| crystal | case | method | remark | initial-state ΔBE(O 1s) vs. the O mean in the defect-free film [eV] | initial-state contribution to the O 1s binding energy shift, referenced to the same atom with no defect present [eV] |
|---|---|---|---|---|---|
| a-InGaZnO4 | O atom (bonded to 1 Ga and 2 Zn; 2.85 Å from the defect) at interstitial H (charge +1; as a hydroxyl; nearest metals Zn at 2.3 Å, Zn at 2.4 Å, Zn at 2.5 Å, In at 2.5 Å and In at 2.7 Å) | r²SCAN | not checked against measurements; a learned potential made the glass; without the cell's charged background, about 0.2 eV higher per unit of positive charge; with the core hole its sign may differ | -0.48 | 0.09 |
| amorphous 5:1:6 indium-gallium-zinc oxide | O atom (neighbours Ga at 1.89 Å (which has 4 O), Zn at 1.90 Å (4 O), In at 2.17 Å (4 O), In at 2.36 Å (6 O); 2.44 Å from the defect) at interstitial H (charge -1; as H on metal; nearest metals Zn at 1.9 Å, In at 2.0 Å, In at 2.2 Å, Zn at 3.2 Å and Ga at 3.3 Å) | r²SCAN | not checked against measurements; a learned potential made the glass; usually not the lowest form at this charge; without the cell's charged background, about 0.2 eV higher per unit of positive charge; with the core hole its sign may differ | 0.55 | -0.46 |